DFT results

According to r2SCAN-L, the Ti-Cu-Al compound TiCu2Al in Fm-3m, no. 225 (-1% isotropic strain within the (110) plane) has an electronic DOS in a window of about ±0.2 eV centered on the Fermi energy of 0.420 states/eV per atom, an average vF of 4.991 10⁵ m/s, an energy difference ΔE with respect to the unstrained lattice of 3.141 meV atom⁻¹ and a ⟨σ∥⟩ (tension positive) of -3.018 GPa.